Calculated properties

Calculations on InAl2As2Sb in I-4m2 with DFT (PBE) yield an electron effective mass of 0.05 m₀.